optB88-vdW//rev-vdW-DF2 run on CCHCHC* → CHCHC* + C* on Rh(100) (remark: the same calculation in rev-vdW-DF2 missed its lab check) finished: forward activation barrier from the adsorbed reactant = 1.35 eV
rev-vdW-DF2 run on the reaction cyclo[CH(SiI)CHCHCHCH]* → cyclo[CH(Si)CHCHCHCH]* + I* on Si-terminated ZrSi2(021) (axes c < a < b) (remark: this method missed its lab check) finished: forward activation barrier from the adsorbed reactant = 0.22 eV
RPBE//rev-vdW-DF2 run on reaction Hf(NH2)CpCl* → Hf(NH2)Cl* + (Cp)* on Hf/N-terminated HfN(100) (remark: a much lower path may exist) finished: forward activation barrier from the adsorbed reactant = 1.41 eV
r²SCAN+rVV10//rev-vdW-DF2 run on the reaction SiH3Cl* → SiH2Cl* + H* on Si-terminated CoSi2(111) precovered with 3.4 (EtCp) per nm², 1.49 nm² cell (remark: the same calculation in rev-vdW-DF2 missed its lab check on clean surfaces' barriers; the layer has a lower arrangement that the search missed; DFT didn't follow the whole path) finished: forward activation barrier from the adsorbed reactant = 1.21 eV, apparent activation energy relative to the gas-phase reactant = 0.86 eV
rev-vdW-DF2 run on I loss from SiF3I* to give SiF3* and I* on the Si-terminated (210) facet of HfSi (axis convention b < c < a) (remark: this method missed its lab check) finished: forward activation barrier from the adsorbed reactant = 0.16 eV, apparent activation energy relative to the gas-phase reactant = -0.54 eV
RPBE//rev-vdW-DF2 run on reaction H2* → 2 H* on Si-terminated PtSi(011) (axes b < a < c) precovered with 11.4 F per nm², 1.58 nm² cell (remark: the surface itself rearranges; the layer rearranges into a lower form than its reference; an adsorbed state may be short-lived; the layer has a lower arrangement that the search missed; counts from the reactant's rearranged layer; the search may have missed a lower arrangement of the layer; may include a further rebuilding of the surface; the layer is metastable) finished: forward activation barrier from the adsorbed reactant = 1.74 eV
r²SCAN+rVV10//rev-vdW-DF2 run on reaction Cu(P(CH3)3)(acac)* → Cu(P(CH3)3)* + acac* on Al-terminated θ-CuAl2(001) precovered with 5.5 CH3 per nm², 1.83 nm² cell, acac: acetylacetonate (remark: the same calculation in rev-vdW-DF2 missed its lab check on clean surfaces' barriers; the surface itself rearranges; the layer rearranges into a higher form than its reference, and a lower one may exist; it may split as it lands; only an estimate, as no saddle converged) finished: forward activation barrier from the adsorbed reactant = 0.25 eV
RPBE//rev-vdW-DF2 run on SiH2Cl2* → SiHCl2* + H* on Br-precovered, Si-terminated Mo3Si(110) (7.4 Br/nm²), 1.35 nm² cell (remark: the saddle has no imaginary mode on a rigid slab; the layer rearranges into a higher form than its reference, and a lower one may exist; the reactant is unbound in this method, so this means little) finished: forward activation barrier from the adsorbed reactant = 2.10 eV
r²SCAN+rVV10//rev-vdW-DF2 run on CH3OH* dissociation to CH3O* + H* at the (100) surface of iridium (remark: the same calculation in rev-vdW-DF2 missed its lab check) finished: forward activation barrier from the adsorbed reactant = 0.49 eV, apparent activation energy relative to the gas-phase reactant = -0.44 eV
rev-vdW-DF2 run on dissociation of adsorbed Si2H6 into adsorbed SiH3SiH2 and H on Cl-covered, Si-terminated tetragonal WSi2(112) (8.0 Cl nm⁻²), 1.24 nm² cell (remark: this method missed its lab check on clean surfaces' barriers; the surface itself rearranges; the layer has a lower arrangement that the search missed; the saddle has no imaginary mode on a rigid slab; may include a further rebuilding of the surface) finished: forward activation barrier from the adsorbed reactant = 0.54 eV
r²SCAN+rVV10//rev-vdW-DF2 run on the reaction TaI* → Ta* + I* on Al-terminated Al3Ta(110) precovered with 9.3 C per nm², 1.4 nm² cell (remark: the same calculation in rev-vdW-DF2 missed its lab check on clean surfaces' barriers; the surface itself rearranges; the layer rearranges into a lower form than its reference; the layer has a lower arrangement that the search missed; counts from the reactant's rearranged layer; the search may have missed a lower arrangement of the layer; may include a further rebuilding of the surface) finished: forward activation barrier from the adsorbed reactant = 0.60 eV
r²SCAN+rVV10//rev-vdW-DF2 run on the reaction CH3CH2OH* → CH3CHOH* + H* on Mo(110) precovered with 10.7 O per nm², 1.12 nm² cell (remark: the same calculation in rev-vdW-DF2 missed its lab check on clean surfaces' barriers; the layer has a lower arrangement that the search missed) finished: forward activation barrier from the adsorbed reactant = 1.27 eV, ΔΔE_TS (covered − clean, each vs. gas phase) = 0.31 eV
rev-vdW-DF2 run on reaction TaCp(NH)(CO)* → TaCp(NH)* + CO* on N-terminated ε-TaN(10-11) (remark: this method missed its lab check) finished: forward activation barrier from the adsorbed reactant = 1.13 eV
optB88-vdW//rev-vdW-DF2 run on reaction Al(C2H5)3* → Al(C2H5)2* + C2H5* on Al-terminated γ-TiAl(110) precovered with 8.8 CH3 per nm², 1.37 nm² cell (remark: the same calculation in rev-vdW-DF2 missed its lab check on clean surfaces' barriers; the surface itself rearranges; the layer has a lower arrangement that the search missed; the search may have missed a lower arrangement of the layer; may include a further rebuilding of the surface; the layer is metastable) finished: forward activation barrier from the adsorbed reactant = 1.65 eV
rev-vdW-DF2 run on Al(C2H5)F2* → AlF2* + C2H5* on Al-terminated NiAl(100) (remark: this method missed its lab check) finished: forward activation barrier from the adsorbed reactant = 0.50 eV, apparent activation energy relative to the gas-phase reactant = -2.06 eV
optB88-vdW//rev-vdW-DF2 run on decomposition of AlCl* to Al* and Cl* on the (110) surface of RhAl, Al/Rh-terminated and precovered with 8.9 O per nm², 1.01 nm² cell (remark: the same calculation in rev-vdW-DF2 missed its lab check on clean surfaces' barriers; the surface itself rearranges; the layer rearranges into a higher form than its reference, and a lower one may exist; the saddle has no imaginary mode on a rigid slab; may include a further rebuilding of the surface) finished: forward activation barrier from the adsorbed reactant = 1.50 eV
rev-vdW-DF2 run on SiH3N(C(CH3)(NCH(CH3)2))(CH(CH3)2)* → iPr-amd* + SiH3* on the Ni-terminated δ-Ni2Si(100) surface (axes b < a < c), iPr-amd: N,N'-diisopropylacetamidinate (remark: this method missed its lab check; a lower, chelated state may have been missed; it probably has a faster way to split) finished: forward activation barrier from the adsorbed reactant = 1.00 eV
r²SCAN+rVV10//rev-vdW-DF2 run on chlorine loss from adsorbed SiCl4 (SiCl4* → SiCl3* + Cl*) on the Si-terminated C54-TiSi2(111) slab carrying 3.7 preadsorbed CH3CH(CH3)O/nm², 1.36 nm² cell (remark: the same calculation in rev-vdW-DF2 missed its lab check on clean surfaces' barriers; the surface itself rearranges; the barrier may be too low, as DFT didn't follow the whole path) finished: forward activation barrier from the adsorbed reactant = 1.18 eV, apparent activation energy relative to the gas-phase reactant = 0.70 eV
optB88-vdW//rev-vdW-DF2 run on dissociation of adsorbed Al(N(CH3)2)3Cl into adsorbed Al(N(CH3)2)3 and Cl on Al-terminated Ni2Al3(10-11) (remark: the same calculation in rev-vdW-DF2 missed its lab check) finished: forward activation barrier from the adsorbed reactant = 0.87 eV
optB88-vdW//rev-vdW-DF2 run on reaction Ni(Me-amd)2* → Ni(CH3NC(CH3)NCH2)(Me-amd)* + H* on Ni(111), Me-amd: N,N'-dimethylacetamidinate (remark: the same calculation in rev-vdW-DF2 missed its lab check) finished: forward activation barrier from the adsorbed reactant = 0.70 eV, apparent activation energy relative to the gas-phase reactant = -2.67 eV
rev-vdW-DF2 run on reaction Zr(CH3C(CH2)CH3)CpCl2* → ZrCpCl2* + CH3C(CH2)CH3* on Al-terminated D023-ZrAl3(110) (remark: this method missed its lab check; a bond is so stretched that an adsorbate may be little more than its pieces) finished: forward activation barrier from the adsorbed reactant = 0.28 eV
RPBE//rev-vdW-DF2 run on the reaction SiH2Cl2* → SiH2Cl* + Cl* on Si-terminated NiSi2(111) precovered with 7.8 CO per nm², 1.15 nm² cell (remark: the surface itself rearranges; the layer rearranges into a lower form than its reference; an adsorbed state may be short-lived; the layer has a lower arrangement that the search missed; counts from the reactant's rearranged layer; the top may be too high, as its layer is in a higher form than the reactant's; the layer is metastable; the reactant is unbound in this method, so this means little) finished: forward activation barrier from the adsorbed reactant = 0.78 eV
r²SCAN+rVV10//rev-vdW-DF2 run on the reaction SiH2Cl2* → SiHCl2* + H* on Si-terminated MnP-type RhSi(011) (axes b < a < c) precovered with 12.6 Si per nm², 1.58 nm² cell (remark: the same calculation in rev-vdW-DF2 missed its lab check on clean surfaces' barriers; the search may have missed a lower arrangement of the layer) finished: forward activation barrier from the adsorbed reactant = 0.44 eV, reverse activation energy relative to the separately adsorbed products = 1.39 eV, apparent activation energy relative to the gas-phase reactant = 0.02 eV
rev-vdW-DF2 run on reaction Ni(iPr-amd)2* → Ni(CH3CH(CH3)NC(CH2)NCH(CH3)CH3)(iPr-amd)* + H* on Ni/Si-terminated NiSi(111) precovered with 1.3 N(CH3)2 per nm², 1.54 nm² cell, iPr-amd: N,N'-diisopropylacetamidinate (remark: this method missed its lab check on clean surfaces' barriers; the layer rearranges into a higher form than its reference, and a lower one may exist) finished: forward activation barrier from the adsorbed reactant = 1.12 eV
optB88-vdW//rev-vdW-DF2 run on the reaction HCOOH* → HCOO* + H* on Ru(10-15) precovered with 1.2 chd per nm², 1.69 nm² cell, chd: 1,3-cyclohexadiene (remark: the same calculation in rev-vdW-DF2 missed its lab check on clean surfaces' barriers) finished: forward activation barrier from the adsorbed reactant = 0.31 eV, reverse activation energy relative to the separately adsorbed products = 1.60 eV
r²SCAN+rVV10//rev-vdW-DF2 run on the reaction RuH2(PF3)* → RuH2* + PF3* on Al/Ru-terminated RuAl(110) (remark: the same calculation in rev-vdW-DF2 missed its lab check; a ligand is bound by another atom than usual; the saddle has no imaginary mode on a rigid slab; the energy of spin polarization is rev-vdW-DF2's; the slab's lower magnetic state isn't used) finished: forward activation barrier from the adsorbed reactant = 0.19 eV
RPBE//rev-vdW-DF2 run on surface reaction cyclo[CCCHCHCHCH](a) → CCHCHCHCHC(a) on the Pt(111) facet finished: forward activation barrier from the adsorbed reactant = 1.39 eV
optB88-vdW//rev-vdW-DF2 run on Co(CO)4* → Co(CO)3* + CO* on the Co/Si-terminated CoSi(100) surface with 20.5 preadsorbed Co atoms/nm², 1.17 nm² cell (remark: the same calculation in rev-vdW-DF2 missed its lab check on clean surfaces' barriers; an adsorbed state may be short-lived; it may split as it lands) finished: forward activation barrier from the adsorbed reactant = 0.03 eV
optB88-vdW//rev-vdW-DF2 run on reaction Al(N(CH3)2)2(CH3)* → Al(N(CH3)2)(CH3)* + N(CH3)2* on Al-terminated Al3Ti(110) precovered with 8.6 C per nm², 1.4 nm² cell (remark: the same calculation in rev-vdW-DF2 missed its lab check on clean surfaces' barriers; the surface itself rearranges; the layer rearranges into a lower form than its reference; the layer has a lower arrangement that the search missed; counts from the reactant's rearranged layer; may include a further rebuilding of the surface) finished: forward activation barrier from the adsorbed reactant = 0.48 eV, reverse activation energy relative to the separately adsorbed products = 0.41 eV
optB88-vdW//rev-vdW-DF2 run on Al(CH3)Cl2* dissociation to Al(CH3)Cl* and Cl* on the Al/Co-terminated CoAl(110) surface at a preadsorbed Al coverage of 13.2 nm⁻², 0.91 nm² cell (remark: the same calculation in rev-vdW-DF2 missed its lab check on clean surfaces' barriers; a bond is so stretched that an adsorbate may be little more than its pieces; the saddle has no imaginary mode on a rigid slab; a reactant or product has no intact minimum; further bonds break past the saddle) finished: forward activation barrier from the adsorbed reactant = 0.35 eV
optB88-vdW//rev-vdW-DF2 run on reaction Sc(MeCp)3* → Sc(MeCp)2* + (MeCp)* on Al/Sc-terminated Al3Sc(111) precovered with 6.9 CH3 per nm², 2.03 nm² cell (remark: the same calculation in rev-vdW-DF2 missed its lab check on clean surfaces' barriers; only an estimate, as no saddle converged) finished: forward activation barrier from the adsorbed reactant = 1.99 eV, apparent activation energy relative to the gas-phase reactant = 1.18 eV
optB88-vdW//rev-vdW-DF2 run on MoO(OH)Br2* → MoO2Br2* + H* on the Si-terminated Mo5Si3(110) surface (remark: the same calculation in rev-vdW-DF2 missed its lab check; the barrier may be too low, as DFT didn't follow the whole path) finished: forward activation barrier from the adsorbed reactant = 1.36 eV